Calculated properties

Within DFT-HSE06, Pa2O4S (R-3m) is found to have a theoretical smallest direct gap of 3.57 eV.